Computed values

crystal & symmetry & case & functional & remark & result \\
\hline
BiIrSe & P213 & (110) surface, ending in Bi over BiIrSe & DFT (r2SCAN) & - & surface formation energy 1.26 J/m^2 \\
Rb2SbB3O8 & P21/c & H_i center, growth conditions giving the lowest defect formation energy & r2SCAN with HSE06 band edges & - & formation energy with the Fermi level at midgap 0.76 eV \\
C8H4F3N & P21/c & V_F center, 4e (0.2, 0.61, 0.25), μi from equilibrium with the host's decomposition phases & r2SCAN+rVV10 with HSE06 band edges & further charges may be stable & formation energy with the Fermi level at midgap 1.63 eV \\
SrCu2Si & R-3m & (10-11) slab, top layer half a layer of Sr, then Cu & DFT (r2SCAN) & - & surface formation energy 1.28 J/m^2 \\